{"compound": "diamond cubic elemental silicon", "system": "N–Sb defect pair (Nᵢ–Sb_{Si}), charge +1, spin 1/2, about Cs symmetry, nucleus: Si with 3 Si at 2.34 to 2.36 Å and 1 Sb at 2.66 Å, 5.89 Å from the atom with the most spin", "method": "DD-PBE0 on HSE06 geometries", "remark": "sensitive to the k-mesh; the isotropic part lacks core polarization", "isotropic ²⁹Si hyperfine coupling a [MHz]": -71.9, "axial ²⁹Si hyperfine coupling b (A∥ = a + 2b) [MHz]": -12.3}